First-principles data

When dissociative electron attachment to gas-phase AsClBr2 yielding Br⁻ and AsClBr is calculated with B2GP-PLYP-D3(BJ)//ωB97X-D3(BJ) (remark: not checked against measurements), the minimum energy thermochemically required for the reaction at 0 K is -0.69 eV.
We ran r2SCAN ΔSCF on As on N's site next to O on N's site in wurtzite GaN (P63mc) (charge +1, atom: Ga with 2 N at 1.91 Å, 1 O at 2.02 Å and 1 As at 2.25 Å, 2.0 Å from the defect) (remark: such values missed their lab check, which had only other elements) and found that its Ga 2p BE shift vs. pristine crystal is 0.76 eV, its initial-state term of ΔEB(Ga 2p) (defective minus perfect crystal) is 0.93 eV and its final-state contribution to the Ga 2p core-level shift relative to the perfect crystal is -0.17 eV.
When the gas-phase dissociative electron attachment e⁻ + GeMe(NMe2) → Ge(NMe2)⁻ + CH3 is calculated with B2GP-PLYP-D3(BJ)//ωB97X-D3(BJ) (remark: not checked against measurements; a ground state's spin is unsure), the minimum energy thermochemically required for the reaction at 0 K is 2.40 eV.
We ran PBEsol ΔSCF on r2SCAN+rVV10 geometries on a C atom (in C6H6N; bonded to H and 2 C; one of 5 alike) of the adsorbed product of the step OH* + aniline → NHPh* + H2O on hydroxyl-covered MgO(111) bearing 13.1 bridge-bonded OH per nm² (coverage 1.09 per nm²) (remark: the product may have lower forms) and found that its C 1s binding energy (referenced to the vacuum level of the adsorbate-free surface, calibrated to one measured line) is 287.11 eV.
We ran PBE0-D3(BJ)//ωB97X-D3(BJ) on the gas-phase dissociative electron attachment e⁻ + SnMe3(NSi2H6) → SnMe2(NSi2H6) + CH3⁻ (remark: not checked against measurements) and found that its minimum energy thermochemically required for the reaction at 0 K is 2.95 eV.
We ran harmonic transition-state theory on RPBE//rev-vdW-DF2 on the bond scission of adsorbed SiCl2(CH3)2 that gives SiCl(CH3)2* and Cl* on copper (111) (remark: the reactant is unbound in this method, so this means little) and found that its lg(k_fwd/s⁻¹) at 200 °C is -2.0, its lg(k_fwd/s⁻¹) at 300 °C is 0.5 and its lg(k_fwd/s⁻¹) at 400 °C is 2.3.
When a surface Pt atom (bonded to H and 9 Pt; level with the adsorbate-free surface's top heavy atom; one of 3 alike) beside the adsorbed product of the step RuCp2 → C10H9Ru* + H* (RuCp2 dissociates at a C-H bond of a ring) on Pt(111) (clean surface) (coverage 0.94 per nm²) is calculated with PBEsol ΔSCF on r2SCAN+rVV10 geometries (remark: its lab check passed, but had no case like this; the program warned about the relaxation's electronic state; the product may have lower forms), the binding energy Eb of the platinum 4f7/2 level with respect to the Fermi energy after calibration to one experimental line is 70.85 eV and the Pt 4f7/2 core-level shift with respect to the substrate line is -0.21 eV.
When o-HfO2 (Pca2₁, polar) ((001) film at +2% biaxial strain) is calculated with r2SCAN meta-GGA (remark: not checked against measurements), the orientationally averaged static dielectric constant, clamped cell is 24.3, the through-thickness static dielectric constant at fixed strain is 24.3, the average high-frequency dielectric constant ε∞ is 4.69, the static k value along the long a-axis at fixed strain is 20.3, the low-frequency dielectric constant along [010], clamped cell is 28.1 and the ε33^S (static, polar axis c) is 24.3.
We ran r2SCAN meta-GGA on O-vacancy defect in an a-Ga-Zn-O film composition of Ga:Zn = 1:2 (atomic) (remark: a learned potential made the glass; not checked against measurements) and found that its spread (σ) between samples of the long-range migration energy barrier from the most stable site, charge +2 is 0.25 eV.
When an O atom (bonded to 1 In, 1 Ga and 1 Zn; 3.01 Å from the defect) at interstitial H (charge -1; as H on metal; nearest metals In at 1.7 Å, Zn at 2.5 Å, Ga at 2.7 Å, Ga at 2.7 Å and Ga at 3.6 Å) in amorphous phase of InGaZnO4 (3 K/ps quench) is calculated with HSE06 on r2SCAN geometries (remark: such values missed their lab check; a learned potential made the glass; usually not the lowest form at this charge; includes a lasting rearrangement of the glass), the ¹⁷O C_Q is 3.75 MHz.
We ran r2SCAN+rVV10 on the reaction O-[C6H15Si]* + MoO2Cl2 → O-MoOCl2(O[C6H15Si])* at a full inhibitor layer of butyl(dimethylamino)dimethylsilane (bound by SiMe2(nBu)(NMe2) + H* → SiC6H15* + C2H7N; 2.7 per nm²) on amorphous Al2O3 surface bearing 7.2 OH groups per nm² (1.11 nm² cell) (remark: not checked against measurements; one patch of a glass that a learned potential made; the slab has a lower form) and found that its ΔE_rxn (separated reactants → adsorbed products) is -0.72 eV.
When the second intermediate in the aqueous cleavage of the Si-N bond of Si(NH2)3-NH2 (a cluster model of silicon nitride) by OH⁻ with N(CH3)4⁺ (3 further explicit waters, etchant at 1 mol/L, its parts already together, associative path; at this point: adduct) is calculated with ωB97M-V/SMD//B3LYP-D4, the Si(central)–N(leaving) Wiberg index is 0.29, the central Si atomic charge (IAO) is 1.72 e, the IAO charge on the leaving N is -0.78 e and the Wiberg bond order of the new Si–O bond is 0.64.
When a free-standing 0.69 nm thick (11-20) film of Os (P63/mmc) (5 atomic layers) is calculated with RPBE on rescaled r2SCAN geometries (remark: this method missed its lab check on elements' work functions), the workfunction ϕ is 4.65 eV.
We ran r2SCAN+rVV10 on a C atom (in C5H2F5O2; bonded to 2 C and O; one of 2 alike) of reacted hexafluoroacetylacetone (enol) (split into C5H2F5O2 (on Ti) and F (on Ti)) on pristine TiN (100) facet (coverage 0.86 per nm²) (remark: other products may be lower) and found that its lower end of the C–C bond-length range is 1.34 Å, its maximum bond distance r_max(C–C) is 1.43 Å, its d(C–O) is 1.38 Å and its Δz above the uppermost heavy atom of the adsorbate-free surface is 3.1 Å.
When interstitial Cl in amorphous In-Ga-Zn oxide (In:Ga:Zn = 4:2:3) (at a site where it rests at charge -1 as a chloride ion, with Cl bonded to Zn at 2.61 Å, In at 2.61 Å, In at 2.87 Å, In at 2.90 Å, Fermi level at the conduction band minimum, against ½Cl2) is calculated with DD-PBE0 (remark: a learned potential made the glass; not checked against measurements; one site in one model), the formation energy in charge state -1 is -0.84 eV.
We ran HSE06 (partly with r2SCAN force constants) + T-matrix and Boltzmann transport on Ag_Si in 3C-silicon carbide (F-43m, cubic) (neutral, 3 unpaired electrons, 1e20 defects/cm³) (remark: the same calculation in r2SCAN missed its lab check; leaves out scattering by the defect's spin or reorientation; may not be converged in the phonon mesh; from a small supercell, whose images affect the defect strongly) and found that its κL reduction at room temperature is 62 % and its extra thermal resistivity at room temperature is 3.0 m K/kW.
When an Al atom (bonded to 5 O at 1.83 to 1.89 Å; 2.6 Å from the defect's centre; 4.9 Å into the amorphous Al2O3 from the interface) at interstitial H (charge +1; 4.1 Å into the amorphous Al2O3 from the interface) in a stack of amorphous Al2O3/amorphous In3GaZn2O8 heterostructure is calculated with HSE06 ΔSCF (remark: atoms' shifts narrowly missed their lab check; one small model of the interface; includes a wider rearrangement of the stack; the frozen core made Al's shifts 12% off in test molecules), the Al 2p binding energy shift relative to the average inside the defect-free amorphous Al2O3 is 0.61 eV.
When H segregant at the N-terminated Ir(111)/TiN(111) coincidence interface (one solute atom per 1.02 nm², matched at 16:13 surface cells, rotated by 13.9°, TiN strained by 0.8% and 0.8%) is calculated with r2SCAN meta-GGA (remark: not checked against measurements; an idealized interface, with no sites tried inside the TiN), the surface segregation energy of an interstitial solute from bulk Ir onto the Ir fracture surface (< 0 when bound) is -1.86 eV.
We ran HSE06 on r2SCAN+rVV10 geometries on an unsupported 5-cation-layer Hf0.5Zr0.5O2 (110) slab cleaved from the monoclinic P21/c phase (Hf and Zr in alternate planes, bare) (remark: not checked against measurements; the k-mesh can miss a band edge) and found that its electron affinity (E_vac − bulk EC), higher-E_vac face is 1.50 eV and its bulk-referenced electron affinity (lower-vacuum-level side) is 1.41 eV.
When the reaction Ni(iPr-dad)2(g) + 1/3 Si3H8(g) → NiSi(s) + 10/3 CH3CHCH2(g) + 2 CH3CN(g) + 2 HCN(g) + 10/3 H2(g) (iPr-dad: 1,4-diisopropyl-1,4-diazabutadiene) is calculated with rev-vdW-DF2 (remark: this method missed its lab check, putting depositions too far uphill), the E_elec(products) − E_elec(reactants) is 5.66 eV, the Gibbs reaction energy at 200 °C, all gases at 1 bar each is -2.53 eV, the Gibbs reaction energy at 300 °C, all gases at 1 bar each is -4.02 eV and the Gibbs reaction energy at 400 °C, all gases at 1 bar each is -5.50 eV.
When gas-phase dissociative attachment (e + Zr(OH) → OH + Zr⁻) is calculated with ωB97M-V//ωB97X-D3(BJ) (remark: not checked against measurements; an atom's spin-orbit lowering may be too small), the minimum energy thermochemically required for the reaction at 0 K is 4.89 eV.
When the gas-phase dissociation MoOS2 → MoOS + S is calculated with CCSD(T)//ωB97X-D3(BJ) (remark: not checked against measurements; some of this molecule's thresholds have a large triples correction), the 0 K bond dissociation energy is 4.28 eV.
When an O atom (bonded to 4 In; 3.04 Å from the defect) at an O vacancy holding one H (charge -1; as H on metal; the missing O was bonded to 3 In and 1 Ga; nearest metals Ga at 1.3 Å, In at 1.7 Å, In at 2.6 Å, In at 2.6 Å and In at 3.7 Å) in amorphous oxide of In and Ga in the atomic ratio 3:1 is calculated with r2SCAN meta-GGA (remark: such values missed their lab check; a learned potential made the glass; metals trap two of the electrons, and in HSE06 such forms are almost never as stable as charge +1), the ¹⁷O C_Q is 2.03 MHz and the electric field gradient asymmetry parameter is 0.61.
We ran ωB97X-D3(BJ) on gaseous PHF⁻ (singlet, anion of: fluorohydridophosphorus) and found that its P Hirshfeld charge is -0.61 e, its H Hirshfeld charge is -0.10 e and its F Hirshfeld charge is -0.29 e.